compound	space group	case	functional	remark	result
4H-SiC	P63mc	C on Si's site next to Cl on C's site, 4H polytype, charge +1, Cs symmetry, atom: the defect's C, with 3 C as neighbours	RPBE at r2SCAN's lattice	-	Einstein wavenumber ν̃_E in the stiffest direction with the remaining atoms held fixed 769 1/cm
m-hafnium oxide	-	substitutional Ba on the Hf site adjacent to substitutional N on the O site, charge +3, at a 3-fold site of O, C1 symmetry, atom: the defect's N, with 2 O, 2 Hf and 1 Ba as neighbours	r2SCAN	-	Einstein wavenumber ν̃_E in the stiffest direction with the remaining atoms held fixed 1102 1/cm; single-atom vibrational frequency along the axis of intermediate stiffness with all other atoms frozen 935 1/cm; Einstein-oscillator wavenumber ν̃_E for one atom vibrating along its axis of smallest force constant in an otherwise rigid lattice 437 1/cm
β-silicon nitride	P63/m, #176	N-on-Si antisite defect, charge 0, C1 symmetry, atom: the defect's N, with 3 N as neighbours	r2SCAN	further local modes may be missing	Einstein wavenumber ν̃_E in the stiffest direction with the remaining atoms held fixed 754 1/cm; single-atom vibrational frequency along the axis of intermediate stiffness with all other atoms frozen 723 1/cm; Einstein-oscillator wavenumber ν̃_E for one atom vibrating along its axis of smallest force constant in an otherwise rigid lattice 499 1/cm